Computed values

formula, space group, case, method, remark, E − E(P63/mmc) [meV per atom]
boron nitride, P-6m2, -, LDA, doubtful: it includes the strain energy of another functional's geometry, -2.18
γ-potassium carbonate, -, -, r2SCAN, -, -14.64
wurtzite copper(I) bromide, -, -, LDA, -, -51.34
copper(II) selenide, Fm-3m, -, PET-OMAD-S (machine-learned potential), doubtful: it includes the strain energy of another functional's geometry, 21.11
WC-type niobium nitride, -, -, MACE-MPA-0 (machine-learned potential), -, 20.75
zinc-blende chromium antimonide, -, -, PET-OMat-S (machine-learned potential), -, 498.0
rock-salt strontium oxide, -, -, MS2, doubtful: it includes the strain energy of another functional's geometry, -87.84
PtSb, P63/mmc, started as wurtzite, PET-MAD-S 1.6 (machine-learned potential), -, 214.3
zinc-blende germanium carbide, -, -, LDA (VWN), doubtful: it includes the strain energy of another functional's geometry, -513.4
InS, P63/mmc, started as NiAs type, r2SCAN+D3(BJ), doubtful: it includes the strain energy of another functional's geometry, 193.6
WC-type VN, P-6m2, -, r2SCAN, doubtful: it includes the strain energy of another functional's geometry, -82.42
rhombohedral graphite (carbon), R-3m, initially C2/m, LDA (VWN), doubtful: it includes the strain energy of another functional's geometry, 0.22
titanium phosphide, P-6m2, -, r2SCAN, doubtful: it includes the strain energy of another functional's geometry, 67.97
B3 hafnium nitride, -, -, revPBE, doubtful: it includes the strain energy of another functional's geometry, 204.8
barium hydride, P4_2/mnm, -, PBE, -, 131.1
NaS, P63/mmc, started as NiAs type, PBE+D3(BJ), doubtful: it includes the strain energy of another functional's geometry, 392.7